crystal & system & method & remark & result \\
\hline
O-vacancy defect with 2 added H near the interface of amorphous SiO2 on amorphous InGaZnO4, model 2 & depth in a-InGaZnO4 = 1.2 Å, relative to interface 1 & r2SCAN & one site in one model; one charge is only metastable; the glass itself may hold the carrier; the passivant doesn't stay bonded at the defect; the defect moves or rebonds away from this site; includes a wider rearrangement of the stack; an unsure charge correction; the same calculation in HSE06 missed its lab check & +4/+2 trap level above the valence band edge of amorphous InGaZnO4 2.19 eV \\
N_O with added H near the a-Al2O3/a-InGaZnO4 interface & depth in a-InGaZnO4 = 2.5 Å, relative to interface 1 & HSE06 & one site in one model; a metastable level; the passivant doesn't stay bonded at the defect; its depth differs with its charge; this method missed its lab check & +3/+2 trap level above the valence band edge of amorphous InGaZnO4 1.52 eV \\